DFT results

## Cd4SSe3 (space group Pmn2_1), at 3 GPa
Stillinger-Weber (force field) results
remark: without LO-TO splitting
highest phonon wavenumber at q = 0 (without LO–TO splitting): 363 cm⁻¹

## SrCrF6 (space group P312), on the lattice of SrMoF6
DFT (r2SCAN) results
remark: without LO-TO splitting
highest phonon wavenumber at q = 0 (without LO–TO splitting): 596 cm⁻¹

## Ga4BAs5 (space group I-4m2), on the lattice of Ga4BP5
DFT (r2SCAN) results
remark: without LO-TO splitting
highest phonon wavenumber at q = 0 (without LO–TO splitting): 637 cm⁻¹

## ZrSeH2 (space group R3m)
DFT-PBEsol results
remark: without LO-TO splitting
highest phonon wavenumber at q = 0 (without LO–TO splitting): 1353 cm⁻¹

## RbK2TeH (space group P4/mmm)
DFT-PBEsol results
remark: without LO-TO splitting
highest phonon wavenumber at q = 0 (without LO–TO splitting): 738 cm⁻¹

## La2AuCu (space group P4/mmm)
DFT-PBEsol results
remark: without LO-TO splitting
highest phonon wavenumber at q = 0 (without LO–TO splitting): 108 cm⁻¹

## CrZnAl2 (space group I-4m2)
WC results
remark: without LO-TO splitting
highest phonon wavenumber at q = 0 (without LO–TO splitting): 359 cm⁻¹

## W3Te4 (space group P6_3/m), -1.5% uniaxial strain along [1-100]
DFT-PBEsol results
remark: without LO-TO splitting
highest phonon wavenumber at q = 0 (without LO–TO splitting): 208 cm⁻¹

## ZrTi2CuGa2 (space group I4/mmm)
DFT (r2SCAN) results
remark: without LO-TO splitting
highest phonon wavenumber at q = 0 (without LO–TO splitting): 297 cm⁻¹

## Cd2Zn2S3Te (space group R3m)
DFT (r2SCAN) results
remark: without LO-TO splitting
highest phonon wavenumber at q = 0 (without LO–TO splitting): 331 cm⁻¹

## SrNi2Si2 (space group I4/mmm), -2.4% biaxial strain in the (001) plane
MACE-MPA-0 (machine-learned potential) results
remark: without LO-TO splitting
highest phonon wavenumber at q = 0 (without LO–TO splitting): 298 cm⁻¹

## Cd5S2Se2Te (space group R3m)
PET-OMat-S+D3(BJ) (machine-learned potential) results
remark: without LO-TO splitting
highest phonon wavenumber at q = 0 (without LO–TO splitting): 281 cm⁻¹